Computed values

| crystal | symmetry | method | remark | heat of formation [eV atom⁻¹] | experiment |
|---|---|---|---|---|---|
| tetragonal AgScTe2 | P-42_1m, tetragonal | mBEEF | doubtful: it includes the strain energy of another functional's geometry | -0.91 | - |
| Zr2AgIn | P4/mmm | GGA-PBEsol | - | -0.25 | - |
| tetragonal Ni5AsTe2 | I4/mmm, tetragonal | optB88-vdW | doubtful: it includes the strain energy of another functional's geometry | -0.06 | - |
| Mg2MnPd3 | P-3m1 | SevenNet-l3i5 (machine-learned potential) | not the ground state | -0.57 | - |
| cubic Rh3Pu | Pm-3m, cubic | SCAN+rVV10 | doubtful: it includes the strain energy of another functional's geometry | -0.18 | formation enthalpy = -198 kJ/mol, or -0.513 eV/atom (298 K, Knudsen effusion mass spectrometry) |
| ScPtAl | Pnma | r²SCAN | - | -1.25 | - |
| HfTiTa2Ge2 | I4mm | r²SCAN | - | -0.56 | - |
| tetragonal In3CuLa | I4mm, tetragonal | PET-OMAD-S (machine-learned potential) | - | -0.37 | - |
| tetragonal Zn3HfMg2 | P4/mmm, tetragonal | mBEEF | doubtful: it includes the strain energy of another functional's geometry | -0.17 | - |
| Ag2CdGeS4 | Pna21 | GGA-PBEsol | - | -0.36 | - |
| orthorhombic GaZn8Ag4 | Pmm2, orthorhombic | GGA-PBEsol | - | -0.01 | - |
| triclinic SnAg2Si3As6 | P1, triclinic | GGA-PBEsol | - | 0.03 | - |
| tetragonal Be2SeTe | I-42d, tetragonal | r²SCAN | - | -0.68 | - |
| hexagonal RhAuO2 | P6_3/mmc, hexagonal | HSE06 | doubtful: two programs disagree under PBEsol | -0.62 | - |
| tetragonal AuCuCs2Cl6 | I4/mmm, tetragonal | MACE-MPA-0 (machine-learned potential) | - | -1.24 | - |
| orthorhombic MoW2Ta | Imm2, orthorhombic | r2SCAN+SOC | - | -0.10 | - |
| orthorhombic IrMoTi3 | Cmcm, orthorhombic | GGA-PBEsol | - | -0.53 | - |
| SnCdP2 chalcopyrite | - | HSE06 | - | -0.15 | formation enthalpy = -89.8 kJ/mol |
| La5YAs6 | C2/m | HSE06 | doubtful: it includes the strain energy of another functional's geometry | -1.80 | - |
| hexagonal NiTiGe | P-62m, hexagonal | r²SCAN | - | -0.67 | - |
| orthorhombic Fe2NbZrAs2 | Pmn2_1, orthorhombic | PET-OMat-S (machine-learned potential) | - | -0.61 | - |
| CaAsP2 | P-1 | RPA@r2SCAN | - | -0.64 | - |
| monoclinic Bi4In2Ba3 | C2/m, monoclinic | optB88-vdW | doubtful: it includes the strain energy of another functional's geometry | -0.67 | - |
| monoclinic ZnBe2Se3 | Cc, monoclinic | BEEF-vdW | doubtful: it includes the strain energy of another functional's geometry | -0.74 | - |